Calculated properties

Calculations on Ge replacing N in GaN (charge +2, spin 3/2, about C3v symmetry) with r²SCAN on HSE06 geometries yield a sum of Ga atomic spin populations of 0.55 electrons, a sum of Ge atomic spin populations of 1.22 electrons and a sum of N atomic spin populations of 1.23 electrons.

With DD-PBE0 on HSE06 geometries, we obtain for vanadium replacing Ga in InGaZnO4 (P2/m) (Ga and Zn ordered in rows, charge +1, spin 1/2, about Cs symmetry) a sum of Ga atomic spin populations of 0.00 electrons, a sum of In atomic spin populations of 0.01 electrons, a sum of O atomic spin populations of 0.02 electrons, a sum of V atomic spin populations of 0.97 electrons and a sum of Zn atomic spin populations of 0.00 electrons.